BiNaSe$_2$ [R-3m] was studied in PET-OMat-S (machine-learned potential), where its volume equals 28 Å³/atom.